monoclinic AgRhTe4 (P2/m) by r2SCAN+rVV10 → volume per atom 26.2 Å³/atom
orthorhombic Mg15Hf48CrN16 (Fmm2) by DFT (r2SCAN) → volume per atom 17.7 Å³/atom
rhombohedral La4Zr3O12 (R-3) by DFT (r2SCAN) → volume per atom 13.8 Å³/atom
WNi3 (Pmmn) by DFT (PBEsol) → volume per atom 11.5 Å³/atom